## Fe4C (I4/mmm)
r²SCAN results
formation energy: 0.15 eV/atom

## YCu4Al intermetallic (F-43m, #216)
r²SCAN results
formation energy: -0.29 eV/atom

## lithium magnesium arsenide (Li2MgAs2) (Cmc2_1, #36)
r²SCAN+rVV10 results
cell volume per atom: 19.2 Å^3/atom

## sodium silver iron sulfide (NaAgFe2S4) (I-4, #82)
r²SCAN results
bulk modulus: 52 GPa

## GaSiAsO5 (P2_1, #4)
r²SCAN+rVV10 results
net magnetization: 0.00 μ_B/atom

## YGa3N4 (Cmc21)
r²SCAN results
formation energy: -0.88 eV/atom

## B17C5 (C2, #5)
r²SCAN results
D_calc: 2.59 g cm⁻³
E_compound − E_competing phases: 26 meV atom⁻¹
E_coh: 6.61 eV/atom

## HfFeSi2 (Immm)
r²SCAN results
shear modulus: 114 GPa
Young's modulus of elasticity: 273 GPa

## Zr2InSiN5 (Pbcn, #60)
r²SCAN results
D_calc: 5.80 g cm⁻³
E_compound − E_competing phases: 145 meV atom⁻¹
E_coh: 5.86 eV/atom

## GaSi2 (C2/c)
r²SCAN results
net magnetization: 0.00 μ_B/atom

## strontium hafnium sulfide (Sr2Hf2S7) (C2/m, #12), (10-1)-oriented surface
r²SCAN+rVV10 results
surface energy σ: 0.49 J/m2

## copper(I) orthovanadate (I-42m, #121), (213)-oriented surface
r²SCAN results
remark: perhaps lowered by a distortion
surface energy σ: 0.51 J/m2

## tantalum triselenide (P2_1/m, #11), spin-paired calculation
r²SCAN+rVV10 results
D_calc: 7.94 g cm⁻³
E_coh: 4.87 eV/atom
N(E_F): 0.151 per eV per atom

## barium tin germanide (BaSnGe) (P-3m1, #164)
r²SCAN results
bulk modulus: 42 GPa

## Zr2GeO6 (P2_1/c, #14)
r²SCAN results
cell volume per atom: 10.8 Å^3/atom

## ErOHSe (P2_1/m, #11)
r²SCAN+rVV10 results
D_calc: 6.85 g cm⁻³
E_compound − E_competing phases: -14 meV atom⁻¹

## aluminum germanide (AlGe4) (R-3m, #166)
r²SCAN results
cell volume per atom: 22.4 Å^3/atom

## Sc2SiSe5 (C2/m, #12)
r²SCAN+rVV10 results
formation energy: -1.37 eV/atom

## zirconium molybdenum oxide (Zr2MoO6) (P-1, #2)
r²SCAN+U results
shear modulus: 107 GPa
Young's modulus of elasticity: 279 GPa

## CoInO5Te (P2_1/c, #14)
r²SCAN+U+rVV10 results
highest magnetic moment on any atom: 2.95 μB
magnetization: 0.00 T
energy of the lowest non-ferromagnetic order relative to the ferromagnetic state: -15 meV per magnetic atom

## KBC2O6 (C2)
HSE06 results
calculated minimum direct band gap: 7.99 eV

## Tb2SI2 (R-3m, #166)
rev-vdW-DF2 results
formation energy: -1.71 eV/atom

## lutetium gallium oxide (LuGa3O6) (Pca2_1, #29)
r²SCAN results
formation energy: -2.52 eV/atom

## ruthenium boride (Ru3B4) (R-3m, #166)
r²SCAN results
shear modulus: 201 GPa
Young's modulus of elasticity: 499 GPa

## barium lanthanum niobium arsenide (Ba2La2NbAs5) (P2_1/m, #11)
r²SCAN results
cell volume per atom: 32.5 Å^3/atom

## Fe2Co2Rh (R-3m)
r²SCAN results
formation energy: -0.13 eV/atom

## MoB2O6 (Cm, #8)
AFQMC on cohesion (with the RPA's size correction) results
atomisation energy per atom calculated with AFQMC: 6.05 eV/atom
fraction of the cohesive energy due to electron correlation: 40 %

## magnesium aluminum oxide (Mg2Al2O5) (C2/m, #12)
r²SCAN results
calculated minimum direct band gap: 5.61 eV

## lithium mercury sulfide (Li2HgS2) (P-4m2, #115)
HSEsol results
net magnetization: 0.00 μ_B/atom

## barium nickel oxide (Ba6Ni3O11) (Immm, #71)
r²SCAN results
shear modulus: 43 GPa
Young's modulus of elasticity: 113 GPa

## calcium cobalt boride (CaCo3B2) (P6/mmm, #191)
r²SCAN results
D_calc: 6.25 g cm⁻³
E_compound − E_competing phases: 75 meV atom⁻¹
E_coh: 4.99 eV/atom
N(E_F): 0.27 per eV per atom

## Na3Os5Pb2 intermetallic (P4/nmm, #129)
r²SCAN results
net magnetization: 0.00 μ_B/atom